With anisotropic Eliashberg theory in r2SCAN, we obtain for La₅Zn₂O₂ in Ima2, orthorhombic a superconducting transition temperature from anisotropic Eliashberg theory in r2SCAN, including any correction for spin-orbit coupling of 0.7 K. Calculations on La₂Rh in Pnma, orthorhombic (spin-orbit: if heavy) with anisotropic Eliashberg theory in r2SCAN yield a superconducting transition temperature from anisotropic Eliashberg theory in r2SCAN, including any correction for spin-orbit coupling of 2.5 K. With anisotropic Eliashberg theory in r2SCAN, we obtain for RuB₂ (ruthenium diboride) in Pmmn, orthorhombic a superconducting transition temperature from anisotropic Eliashberg theory in r2SCAN, including any correction for spin-orbit coupling of 1.3 K. Calculations on Sm-type lithium with anisotropic Eliashberg theory in r2SCAN yield a superconducting transition temperature from anisotropic Eliashberg theory in r2SCAN, including any correction for spin-orbit coupling of 0.2 K. With anisotropic Eliashberg theory in r2SCAN, we obtain for BaRh2Ga3 in Cmcm a superconducting transition temperature from anisotropic Eliashberg theory in r2SCAN, including any correction for spin-orbit coupling of 0.3 K. Calculations on Nb₄SiC₂ in Cmcm, orthorhombic with anisotropic Eliashberg theory in r2SCAN yield a superconducting transition temperature from anisotropic Eliashberg theory in r2SCAN, including any correction for spin-orbit coupling of 0.7 K. Calculations on Cr3Si-type Nb₃Rh with anisotropic Eliashberg theory in r2SCAN yield a superconducting transition temperature from anisotropic Eliashberg theory in r2SCAN, including any correction for spin-orbit coupling of 0.4 K. With anisotropic Eliashberg theory in r2SCAN, we obtain for La3Pd4 in R-3 a superconducting transition temperature from anisotropic Eliashberg theory in r2SCAN, including any correction for spin-orbit coupling of 0.6 K.